Simulation summary

Within PET-OMat-S (machine-learned potential), calcium zirconium tin sulfide (Ca2ZrSnS6) (P2_1/c, no. 14) ((001) plane strained biaxially by +0.8%) is found to have a total energy per atom referenced to zero strain of 1.139 meV/atom and a mean in-plane stress σ∥ (positive = tensile) of 0.998 GPa.
D03 Mn3Ga ((111) plane strained biaxially by +2%) was studied in r2SCAN meta-GGA (remark: doubtful), where its total energy per atom referenced to zero strain equals 7.262 meV/atom and its mean in-plane stress σ∥ (positive = tensile) equals 4.421 GPa.
Pb3GeO8 (P2, no. 3) ((001) plane strained biaxially by -3%) was studied in DFT (PBEsol), where its total energy per atom referenced to zero strain equals 16.96 meV/atom and its mean in-plane stress σ∥ (positive = tensile) equals -7.222 GPa.
Within SevenNet-0 (machine-learned potential), intermetallic LaSn (Cmcm, no. 63) (under +1.5% shear between [100] and [010]) is found to have a total energy per atom referenced to zero strain of 0.212 meV/atom and a τ of 0.141 GPa.
zirconium titanium platinum silicide (Zr2TiPt4Si4) (Immm, no. 71) (uniaxially strained by -1.2% along [010]) was studied in MACE-MPA-0 (machine-learned potential), where its total energy per atom referenced to zero strain equals 1.598 meV/atom and its axial stress under uniaxial loading (tensile positive) equals -2.669 GPa.
Within DFT (PBEsol), silver gold mercury sulfide (AgAu3Hg4S4) (P-1, no. 2) (+3% biaxial (100) strain at constant perpendicular cell length) is found to have a total energy per atom referenced to zero strain of 9.866 meV/atom and a mean in-plane stress σ∥ (positive = tensile) of 2.099 GPa.
Within CHGNet 0.3.0 (machine-learned potential), ordered Hf2Fe2CuRhAl0.5In1.5 (Fmm2, no. 42) ((001) plane strained biaxially by +1%) is found to have a total energy per atom referenced to zero strain of 1.058 meV/atom and a mean in-plane stress σ∥ (positive = tensile) of 1.063 GPa.
intermetallic MnMo7 (P4/mmm, no. 123) (+1.6% biaxial (100) strain at constant perpendicular cell length) was studied in SevenNet-l3i5 (machine-learned potential), where its total energy per atom referenced to zero strain equals 11.49 meV/atom and its mean in-plane stress σ∥ (positive = tensile) equals 7.125 GPa.
δ-Al3Ni2 (under +1.5% shear between [1-100] and [0001]) was studied in EAM (force field), where its total energy per atom referenced to zero strain equals 0.218 meV/atom and its τ equals 0.292 GPa.
Within DFT (PBEsol), hafnium cobalt phosphide (Hf4CoP) (P4/mcc, no. 124) (uniaxially strained by -1.5% along [001]) (remark: doubtful) is found to have a total energy per atom referenced to zero strain of 2.375 meV/atom.
Within rev-vdW-DF2, Nb2CSe2 (R-3m, no. 166) ((0001) plane strained biaxially by +2%) is found to have a total energy per atom referenced to zero strain of 11.39 meV/atom and a mean in-plane stress σ∥ (positive = tensile) of 5.244 GPa.
ordered Cd0.4Hg0.6S (R3m, no. 160) (uniaxially strained by -2.4% along [1-100]) was studied in Stillinger-Weber (force field), where its total energy per atom referenced to zero strain equals 3.806 meV/atom and its axial stress under uniaxial loading (tensile positive) equals -2.007 GPa.
intermetallic Ta5Rh (Cmmm, no. 65) (uniaxially strained by +2% along [100]) was studied in r2SCAN+D3(BJ)-ATM, where its total energy per atom referenced to zero strain equals 3.212 meV/atom and its axial stress under uniaxial loading (tensile positive) equals 3.136 GPa.
Cs2H2Te (C2/c, no. 15) ((010) plane strained biaxially by -1%) was studied in DFT (PBEsol), where its total energy per atom referenced to zero strain equals 0.320 meV/atom and its mean in-plane stress σ∥ (positive = tensile) equals -0.132 GPa.
Within DFT (PBEsol), Ba2RhPdSn4 (Amm2) (+1.5% biaxial strain in the (100) plane) is found to have a total energy per atom referenced to zero strain of 2.475 meV/atom and a mean in-plane stress σ∥ (positive = tensile) of 1.047 GPa.
WTeO6 (P6/mmm, no. 191) ((11-20) plane strained biaxially by +2.4%) was studied in DFT (PBEsol), where its total energy per atom referenced to zero strain equals 20.76 meV/atom and its mean in-plane stress σ∥ (positive = tensile) equals 9.415 GPa.